{"formula": "amorphous SiO₂ with 4.1 OH/nm²", "case": "reaction O-H* + MoOCl4 → O-MoOCl3* + HCl at a full inhibitor layer of ethanol (bound by EtOH + OH* → C2H5O* + H2O; 3.4 per nm²), less one molecule per cell,, 1.45 nm² supercell, gas pressure 10 Pa", "xc": "transition-state theory on rev-vdW-DF2//r2SCAN+rVV10", "remark": "not checked against measurements; an unconfirmed saddle; one patch of a glass that a learned potential made; the separated products may be too high; the slab has a lower form; with estimated vibrations", "log10 of the site-normalized net reaction rate in s⁻¹ at 250 °C, with competing channels neglected": -0.1, "log10 of the site-normalized net reaction rate in s⁻¹ at 400 °C, with competing channels neglected": -0.3, "log10 of the site-normalized net reaction rate in s⁻¹ at 550 °C, with competing channels neglected": -0.4}
{"formula": "bare Ru(0001) substrate", "case": "ordered monolayer of the sulfonic acid C12H26O3S (R-SO3H → RSO3* + ½ H2, R = dodecyl)", "xc": "r2SCAN+rVV10 on rev-vdW-DF2 geometries", "remark": "not checked against measurements; a small difference, which magnifies errors", "grafting energy per additional molecule between grafting densities of 3.17 and 3.97 nm⁻² (negative = favourable) [eV]": -3.3, "grafting energy per additional molecule between grafting densities of 3.97 and 4.54 nm⁻² (negative = favourable) [eV]": -3.8}
{"formula": "amorphous InGaZnO4 (cooled at 3 K/ps)", "case": "Zn atom (bonded to 4 O; 2.57 Å from the defect) at interstitial H (charge -1; as a hydroxyl; nearest metals Ga at 2.4 Å, In at 2.5 Å, Zn at 2.6 Å, In at 2.6 Å and Ga at 3.5 Å)", "xc": "LAK on r2SCAN geometries", "remark": "such values missed their lab check; a learned potential made the glass; metals trap two of the electrons, and in HSE06 such forms are almost never as stable as charge +1; includes a lasting rearrangement of the glass", "nuclear quadrupole coupling constant C_Q of ⁶⁷Zn [MHz]": 23.9}
{"formula": "diffusion of the Al self-interstitial along the Σ5 (310)[001] symmetric tilt grain boundary in θ-CuAl2", "xc": "r2SCAN meta-GGA", "remark": "not checked against measurements; the defect's lowest form includes an antisite, and might come apart", "point-defect segregation energy from bulk CuAl₂ (negative if exothermic) [eV]": -1.05}
{"formula": "reaction Ir(hfac)* + O* → Ir(CF3C(O)CC(CF3)O)* + OH* on Ir(211)", "case": "hfac: hexafluoroacetylacetonate", "xc": "harmonic transition-state theory on r2SCAN+rVV10//rev-vdW-DF2", "remark": "the same calculation in rev-vdW-DF2 missed its lab check on barriers", "log10 of the forward rate coefficient in s⁻¹ per surface site at 200 °C, for unit coverages of the reactants": -2.0, "log10 of the forward rate coefficient in s⁻¹ per surface site at 300 °C, for unit coverages of the reactants": 0.7, "log10 of the forward rate coefficient in s⁻¹ per surface site at 400 °C, for unit coverages of the reactants": 2.6, "log₁₀(k_−1/s⁻¹), reverse step, per site with θ = 1 for each reacting adsorbate, T = 300 °C": 1.6}
{"formula": "amorphous indium-gallium oxide (2:1 In:Ga)", "case": "Ga atom (bonded to 5 O; to 6 O without the defect; 2.09 Å from the defect) at an O vacancy (charge +2; the missing O was bonded to 3 In and 1 Ga; nearest metals Ga at 2.1 Å, In at 2.2 Å, In at 2.6 Å, In at 2.6 Å and Ga at 3.3 Å)", "xc": "r2SCAN meta-GGA", "remark": "such values missed their lab check; a learned potential made the glass", "⁷¹Ga NMR quadrupolar coupling parameter C_Q [MHz]": -16.2, "electric field gradient asymmetry parameter": 0.15}
{"formula": "freestanding HfO₂ membrane with (111) faces and 5 cation layers, derived from the polar oIII polymorph (Pca2_1)", "case": "polarization along c, NH₃ adsorbed on both sides, 3 per side per 45 Å² surface cell", "xc": "r2SCAN+rVV10", "remark": "not checked against measurements; the lowest empty level may be a vacuum state; sensitive to the arrangement of H; the k-mesh can miss a band edge", "depth of the conduction band minimum below the vacuum level of the positive polar face [eV]": 0.58, "EA of the negatively polarized surface [eV]": 2.18, "calculated electronic band gap (counting any surface states) [eV]": 2.22}
{"formula": "AlN(10-10), with one NH2 on each top Al and one H on each top N", "case": "reaction N-AlMe2* + H → N-AlMe* + CH4 (ligand's removal by a hydrogen atom; following N-H* + AlMe3 → N-AlMe2* + CH4; the grafted Al is bonded to one N and one NH2 of the surface), 0.93 nm² cell", "xc": "transition-state theory on ωB97M-V//r2SCAN+rVV10", "remark": "not checked against measurements", "log10(rate/s⁻¹) per free site from the gas at 1 Torr, 100 °C": -8.4, "log10(rate/s⁻¹) per free site from the gas at 1 Torr, 200 °C": -5.5, "log10(rate/s⁻¹) per free site from the gas at 1 Torr, 300 °C": -3.6, "log10(rate/s⁻¹) per free site from the gas at 1 Torr, 400 °C": -2.2}
{"formula": "reconstructed clean β-Ga₂O₃(010) surface after replacement of 2.9 O atoms per nm² with 2 Br each", "case": "reaction O(surface) + Br2(g) → 2 Br(surface) + 1/2 O2(g), in-plane supercell area: 1.37 nm2", "xc": "r2SCAN+rVV10", "remark": "not checked against measurements; a rebuilt layer, which a real surface needn't reach", "average reaction energy from zero to this coverage [eV]": -1.24}
{"formula": "gas-phase reaction Zn(NHtBu)2 → Zn(NHtBu) + NHtBu", "xc": "PBE0-D3(BJ)", "remark": "not checked against measurements", "bond dissociation enthalpy at 298 K [kJ/mol]": 315.4, "reaction entropy ΔSr (298 K, 1 bar) [J/(mol K)]": 196}
{"formula": "C54 TiSi2(001) / one sheet of graphene / C54 TiSi2(001) junction", "case": "listed from the bottom up, matched at 1:4:1 surface cells, strained by up to 1.8%, each crystal's close-packed rows turned from the last one's by 29° then 29°, with a the shortest axis and c the longest, taking the sheet's zigzag rows", "xc": "r2SCAN+rVV10", "remark": "an idealized interface", "net areal charge density σ_Bader of the lower TiSi₂ [e/nm²]": 1.0, "net Bader charge per area of the graphene [e/nm²]": -2.1, "net Bader charge per area of the upper TiSi₂ [e/nm²]": 1.0}
{"formula": "a shorted capacitor of wurtzite Al0.67Sc0.33N (0001) on Pt(111) and under Al(111)", "case": "8 cation planes thick, ordered alloy with zigzag chains of the rarer cation, fcc Pt and fcc Al strained to fit the film, abrupt single-domain model, polarized toward the top interface", "xc": "RPBE on r2SCAN+rVV10 geometries", "remark": "the same calculation in HSE06 missed its lab check", "n-type SBH (polarization away from the interface) [eV]": 1.53, "EC − EF at the interface that the polarisation points towards [eV]": 0.87, "depth of the valence-band maximum below the electrode Fermi level (P away from the interface) [eV]": 1.24, "hole injection barrier at the electrode to which the polarization points [eV]": 1.89}
{"formula": "ZrO₂:(Gd,Nb) in the polar Pca2₁ phase, on 6.25% and 6.25% of cation sites respectively", "case": "cell and ions relaxed to zero stress, single Zr₂₈Gd₂Nb₂O₆₄ SQS cell, single-domain state, 1 along the long axis, 3 along P measured from the fluorite phase", "xc": "r2SCAN+rVV10", "remark": "not checked against measurements", "C44 [GPa]": 84, "C55 [GPa]": 84, "C66 [GPa]": 120}
{"formula": "bare (110) face of RuAl", "case": "N atom (bonded to 2 Ru and Al of the surface) of reacted NO (split into N (on Al and Ru) and O (on Al and Ru)), surface concentration Γ = 1.00 nm⁻²", "xc": "r2SCAN ΔSCF on r2SCAN+rVV10 geometries", "remark": "its lab check passed, but had no case like this; other products may be lower", "N 1s XPS peak position on a Fermi-referenced binding-energy scale calibrated with one measured line [eV]": 396.87}
{"formula": "gaseous BMe2(OtBu)", "case": "name: (tert-butoxy)dimethylborane", "xc": "binary-encounter-Bethe (BEB) theory on Hartree-Fock orbitals with an ωB97M-V threshold", "remark": "not checked against measurements", "Maxwellian-averaged ionization rate coefficient at an electron temperature of 2 eV [m³/s]": 2.3e-16, "Maxwellian-averaged ionization rate coefficient at an electron temperature of 3 eV [m³/s]": 2.4e-15, "Maxwellian-averaged ionization rate coefficient at an electron temperature of 5 eV [m³/s]": 1.9e-14, "Maxwellian-averaged ionization rate coefficient at an electron temperature of 10 eV [m³/s]": 1.2e-13}
{"formula": "an extra Ru atom in amorphous GeSe2", "case": "charge +2, Fermi level at mid-gap, mean over cells' lowest sites", "xc": "PBEsol on r2SCAN geometries", "remark": "not checked against measurements; a learned potential made the glass; the guest binds to a flaw of the glass in some cells", "solution energy relative to bulk Ru [eV]": 0.57, "solution energy relative to a free Ru atom [eV]": -7.19}